compound & case & functional & result \\
\hline
first intermediate in the aqueous cleavage of the Si-F bond of Si(OSiH3)3-F (a cluster model of fluorinated SiO2) by water & 3 further explicit waters, in pure water, associative path; at this point: adduct & ωB97M-V/SMD//B3LYP-D4 & Wiberg index of the scissile Si–F bond to the leaving group 0.48; partial charge on the central Si from IAO population analysis 1.91 e; IAO partial charge of the leaving fluorine atom -0.61 e \\
first transition state in the aqueous cleavage of the Si-F bond of Si(OSiH3)3-F (a cluster model of fluorinated SiO2) by water (helped by F⁻) & 3 further explicit waters, etchant at 1 mol/L, associative path; at this point: Si-O forms & ωB97M-V/SMD//B3LYP-D4 & Wiberg index of the scissile Si–F bond to the leaving group 0.56; partial charge on the central Si from IAO population analysis 1.95 e; IAO partial charge of the leaving fluorine atom -0.61 e; Wiberg bond order of the Si–O bond being formed 0.20 \\
Si(OH)F$_2$–F species in the aqueous phase & reactant state, dash marks the bond to be attacked & ωB97M-V/SMD//B3LYP-D4 & Wiberg index of the scissile Si–F bond to the leaving group 0.66; partial charge on the central Si from IAO population analysis 2.16 e; IAO partial charge of the leaving fluorine atom -0.57 e; HOMO eigenvalue -13.021 eV; E$_{LUMO}$ (possibly a diffuse state) 0.587 eV \\
second transition state in the aqueous cleavage of the Si-F bond of Si(OH)2F-F by water & 3 further explicit waters, in pure water, associative path; at this point: H transfer & ωB97M-V/SMD//B3LYP-D4 & Wiberg index of the scissile Si–F bond to the leaving group 0.49; partial charge on the central Si from IAO population analysis 1.96 e; IAO partial charge of the leaving fluorine atom -0.66 e \\
the second transition state in the aqueous cleavage of the Si-F bond of Si(SiH3)3-F (a cluster model of silicon after a halogen's etch) by OH⁻ & 2 further explicit waters, etchant at 1 mol/L, associative path; at this point: Si-F breaks & ωB97M-V/SMD//B3LYP-D4 & Wiberg index of the scissile Si–F bond to the leaving group 0.18; partial charge on the central Si from IAO population analysis 0.63 e; IAO partial charge of the leaving fluorine atom -0.71 e \\
the first transition state in the aqueous cleavage of the Si-F bond of Si(SiH3)3-F (a cluster model of silicon after a halogen's etch) by water (helped by F⁻) & 3 further explicit waters, etchant at 1 mol/L, associative path; at this point: Si-O forms and 2 H transfers & ωB97M-V/SMD//B3LYP-D4 & Wiberg index of the scissile Si–F bond to the leaving group 0.34; partial charge on the central Si from IAO population analysis 0.60 e; IAO partial charge of the leaving fluorine atom -0.70 e; Wiberg bond order of the Si–O bond being formed 0.47 \\
the intermediate in the aqueous cleavage of the Si-F bond of Si(SiH3)3-F (a cluster model of silicon after a halogen's etch) by OH⁻ & 1 further explicit water, etchant at 1 mol/L, associative path; at this point: adduct & ωB97M-V/SMD//B3LYP-D4 & Wiberg index of the scissile Si–F bond to the leaving group 0.14; partial charge on the central Si from IAO population analysis 0.55 e; IAO partial charge of the leaving fluorine atom -0.71 e; Wiberg bond index of the newly formed Si–O bond 0.64 \\